Computed values

[HSE06+D3] O1-nickel(IV) oxide, -1.6% uniaxial strain along [1-100] (remark: doubtful): average electron effective mass = 0.85 mₑ
[HSE06] LaNaTl₂F₆ [I4/m, No. 87]: average electron effective mass = 0.50 mₑ
[LDA] TiHfScKO₆ [F4̄3m, No. 216]: average electron effective mass = 0.65 mₑ
[r²SCAN] Mg2ZnHgSSe3 [Pm], at 2 GPa: average electron effective mass = 0.14 mₑ
[r2SCAN+SOC] CdPb₂S₂Se [C2, No. 5] (remark: doubtful): average electron effective mass = 0.21 mₑ
[GGA-PBEsol] NbBiBa₂O₆ [C2/m, No. 12]: average electron effective mass = 0.48 mₑ
[r2SCAN+D3(BJ)] AlTe [C2/m], on the lattice of GaTe (remark: doubtful): average electron effective mass = 0.46 mₑ
[LDA] rhombohedral TaBiBa₂O₆, +2.4% shear strain between [1-100] and [0001]: average electron effective mass = 0.46 mₑ
[HSE06+D3(BJ)] CS₁₄ [R3̄m, No. 166], at 1.5 GPa (remark: doubtful): average electron effective mass = 1.38 mₑ
[GGA-PBEsol] 36H-carborundum [P3m1, No. 156], +4.5% uniaxial strain along [0001]: average electron effective mass = 0.58 mₑ; vs experimental value: unstrained SiC (phase not stated): electron mass 0.6 m_e
[r²SCAN] Mo₂S₂SeTe, two-dimensional (2D) nanosheet: average electron effective mass = 0.53 mₑ
[GGA-PBEsol] KBi2NbS6 [C2/m]: average electron effective mass = 0.95 mₑ